{"formula": "tetragonal Co2PtNiAl2(110) surface", "sg": "P4mm", "case": "film thickness 5.9 Å", "xc": "vdW-DF2", "work function [eV]": 5.20}
{"formula": "NbMoS3Se", "sg": "Pm", "case": "sheet, 4 layers", "xc": "r2SCAN+D3(BJ)", "remark": "doubtful", "work function [eV]": 6.01}
{"formula": "SrRhGa3", "sg": "I4mm", "case": "(100) surface, 6.5 Å film", "xc": "r2SCAN+SOC", "work function [eV]": 3.62}
{"formula": "CaAu2AgAl2", "sg": "P-3m1", "case": "(11-20) surface, 8.9 Å film", "xc": "r2SCAN", "work function [eV]": 4.17}
{"formula": "TaPt", "sg": "P4/nmm", "case": "(110) surface, 14.2 Å film", "xc": "LDA", "work function [eV]": 4.71}
{"formula": "Sc5ZrIn4", "sg": "P4/mmm", "case": "(110) surface, 9.3 Å film", "xc": "r2SCAN", "work function [eV]": 3.71}
{"formula": "trigonal Mg2YAs2(0001) surface", "sg": "P-3m1", "case": "film thickness 13.7 Å", "xc": "PBEsol", "work function [eV]": 2.35}
{"formula": "trigonal RhCo3Ni2(11-20) surface", "sg": "P3m1", "case": "film thickness 6.3 Å", "xc": "HSE06", "work function [eV]": 4.18}